Simulation summary

Crystal, Space group, Case, Theory, Remark, Result
RbNa2SbO4, I-42m, +3% biaxial strain in the (001) plane, r2SCAN+D3(BJ), without LO-TO splitting, maximum zone-center phonon frequency (no LO-TO splitting) 709 1/cm
Sn2AuCu2Ag, No. 107, -, PBEsol, without LO-TO splitting, maximum zone-center phonon frequency (no LO-TO splitting) 187 1/cm
Rb2Na2MgZn3As4, Fmm2, -, HSE06, -, theoretical lowest direct band-gap energy E_dir 0.927 eV
Al2Cu2SeSTe2, No. 5, -, vdW-DF2, -, direction-averaged hole mass mh (harmonic mean) 0.307 mₑ; maximum zone-centre phonon frequency ω_max of the modelled cell 336.7 1/cm; ΔH_mix relative to CuAlSTe (I212121) and CuAlSeTe (I212121) -1.399 meV/atom
BiInScO2, No. 107, +2.4% (001) biaxial strain, PBEsol, without LO-TO splitting, maximum zone-center phonon frequency (no LO-TO splitting) 515 1/cm
CaSrNCl, No. 186, -, r2SCAN, doubtful, direction-averaged hole mass mh (harmonic mean) 3.216 mₑ
SnInCu10, No. 12, -1.6% (010) biaxial strain, r2SCAN, -, volume 12.9 Å³ per atom
Ta8Si3Ge, No. 89, -, PBEsol, -, DOS within ~0.4 eV of EF 0.596 states/eV per atom; isotropic shear modulus μ (Hill approximation) 111.0 GPa; modulus of elasticity (Hill average) 285.8 GPa; stiffness matrix element C11 342.7 GPa; stiffness matrix element C12 171.6 GPa; stiffness matrix element C13 166.9 GPa
LaLuAg2Cu2Zn6, Imm2, +1.6% biaxial strain in the (010) plane, SevenNet-l3i5 (machine-learned potential), -, strain energy Es 3.069 meV/atom; direction-averaged in-plane stress σip (positive for tension) 1.664 GPa
TaAlPb2O6, No. 225, -, SevenNet-0 (machine-learned potential), -, volume 12.4 Å³ per atom
SnZrO4, No. 119, -, PET-OMAD-S (machine-learned potential), -, "κl,avg (300 K) 15.73 W m-1 K-1; lattice contribution to the thermal conductivity normal to the c axis at 300 K 19.05 W m-1 K-1; lattice thermal conductivity parallel to c (300 K) 9.082 W m-1 K-1; Tr(κL)/3 at 300 K with zero isotopic mass variance 15.95 W m-1 K-1"
Sb2S2Se, No. 166, -, vdW-DF-cx, -, volume 25.1 Å³ per atom
Ni2Ge (dinickel germanide), No. 194, +1% (0001) biaxial strain, PET-OMat-S (machine-learned potential), -, lowest zone-centre optic mode frequency (negative when imaginary) 82.23 1/cm
ZrHfS3Se, No. 8, -, optPBE-vdW, doubtful, conduction-band effective mass 0.64 mₑ
1T-silicon ditelluride, -, -, HSE06+D3(BJ), -, volume 25.4 Å³ per atom
Ga2Au2ErSr, No. 164, -, PBEsol, -, total magnetic moment per atom 0.43 Bohr magnetons per atom
Al3GaP3Sb, No. 8, -2% uniaxial deformation along [010], r2SCAN, -, strain energy Es 3.571 meV/atom; applied uniaxial stress (σ > 0 for tension) -2.568 GPa
GeSbSe3, No. 148, -, MACE-MPA-0+D3(BJ) (machine-learned potential), -, volume 26.5 Å³ per atom
Ba2CN2BrI, No. 8, -, LDA, -, direction-averaged hole mass mh (harmonic mean) 1.456 mₑ
Cu4ZnNb, No. 216, -, r2SCAN+SOC, -, DOS within ~0.2 eV of EF 0.775 states/eV per atom
CeIrSi3, I4mm, -, SevenNet-0 (machine-learned potential), -, formation energy from the elements -0.85 eV/atom
Mo2S3Te, No. 6, -, rev-vdW-DF2, -, volume 20.3 Å³ per atom
ScZr2N2, Immm, -, r2SCAN-L, doubtful: it includes the strain energy of another functional's geometry, formation energy from the elements -1.56 eV/atom
AlIn2Sc2N5, No. 160, -, PBEsol, -, bulk modulus B0 205 GPa
La2Hf2O7, C2/m, -, TM, -, formation energy from the elements -3.47 eV/atom
As4Se3 (tetraarsenic triselenide), No. 166, "uniaxially strained by +1.5% along [1-100], zero transverse strain", r2SCAN+D3(BJ), -, mean nearest-neighbour distance 2.615 Å; shortest bond length from As to its first coordination sphere 2.534 Å; longest As bond length in the first coordination shell 2.789 Å
K3La3S3TeSe2, Cm, -, MACE-MPA-0 (machine-learned potential), -, formation energy from the elements -1.82 eV/atom
RuRhZnSn, F-43m, -, HSE06, -, volume 14.8 Å³ per atom
ScAgSe2, P-421m, -, PBEsol, doubtful, static εr 26.4
SnYCu, No. 186, -, r2SCAN, -, lowest zone-centre optic mode frequency (negative when imaginary) 101.2 1/cm
NbCs3Se3Te, No. 160, -, HSE06, -, direction-averaged hole mass mh (harmonic mean) 2.138 mₑ
Ni6VTa, No. 65, -, LDA, -, DOS within ~0.4 eV of EF 0.625 states/eV per atom; ΔH_mix relative to TaNi3 (I4/mmm) and VNi3 (I4/mmm) 13.11 meV/atom